| Compound | Functional | Bulk elastic modulus [GPa] | measured |
|---|---|---|---|
| fcc Au | DFT-PBE | 143 | bulk modulus 173.2 GPa (298 K, isothermal) |